First-principles data

Task: estimate the DFT-r2SCAN result for rhombohedral Ru3IrSi4 (R3, #146) (remark: the magnetic order is undecided).
Answer: magnetization M 0.11 Bohr magnetons per atom

Q: What does r²SCAN+U give for rhombohedral NaNiVO4 (R-3, #148)?
A: The maximum magnetic moment on an individual atom is 1.68 μB, the net magnetization is 0.00 T and the FM stabilisation energy against the most favourable competing order is -24 meV per magnetic atom.

Task: estimate the HSE06+D3 result for tetragonal HgInGaS4 (I-4, #82).
Answer: magnetization M 0.00 Bohr magnetons per atom

Task: estimate the DFT-r2SCAN result for monoclinic Zr3Al2Si (C2/c, #15).
Answer: density 5.12 g/cm3, energy above the convex hull of competing phases 42 meV/atom, E_coh 5.50 eV/atom and electronic DOS g(EF) 0.52 per eV per atom

Q: What does DFT-r2SCAN give for rhombohedral HfNiAs (R3m, #160)?
A: The density is 11.02 g/cm3, the energy above the convex hull of competing phases is 69 meV/atom, the E_coh is 5.45 eV/atom and the electronic DOS g(EF) is 0.41 per eV per atom.

Q: What does DFT-HSE06 give for rhombohedral Ca3Cd2O5 (R-3m, #166)?
A: The theoretical bandgap is 3.71 eV.

Task: estimate the DFT-r2SCAN result for tetragonal Hf3Te2 (I4/mmm, #139).
Answer: atomic volume 25.7 Å³ per atom

Q: What does G0W0 from r²SCAN (with r²SCAN's spin-orbit coupling added) give for tetragonal KTlBr4 (I4mm, #107)?
A: The theoretical spin-orbit-corrected G0W0 minimum direct gap is 3.49 eV and the lowest direct bandgap relative to the fundamental bandgap (one-shot GW with spin-orbit interaction) is 0.13 eV.

Task: estimate the r²SCANh result for Zn14AuInS16 (I-42m).
Answer: magnetization M 0.00 Bohr magnetons per atom

Q: What does DFT-r2SCAN give for orthorhombic Zr36Ni11N12Po (Pmm2, #25)?
A: The magnetization M is 0.00 Bohr magnetons per atom.

Task: estimate the DFT-r2SCAN result for triclinic TlLu7Ge4O20 (P1, #1).
Answer: formation enthalpy -2.90 eV/atom

Task: estimate the DFT-r2SCAN result for the (112) surface of orthorhombic MgMoO4 (Cmcm, #63).
Answer: surface energy γ 0.54 J m-2

Q: What does r²SCAN+rVV10 give for orthorhombic CsAs2S3 (Pmmn, #59)?
A: The G-modulus is 3 GPa and the modulus of elasticity in tension is 9 GPa.

Q: What does r²SCAN+rVV10 give for K4MgBr6 (R-3c)?
A: The magnetization M is 0.00 Bohr magnetons per atom.

Q: What does r²SCAN+rVV10 give for KHf12B16Bi7 (R3m)?
A: The elongation of the equilibrium morphology is 1, the flatness of the crystal's equilibrium form is 6.44, the proportion of the equilibrium particle surface occupied by the dominant facet type is 75 %, the ⟨γ⟩_Wulff is 0.60 J m-2, the E_form (5 nm NP) is -0.643 eV/atom and the equilibrium morphology sphericity is 0.56.

Q: What does r²SCAN+rVV10 give for Mg9CdZn10O20 (Pm)?
A: The magnetization M is 0.00 Bohr magnetons per atom.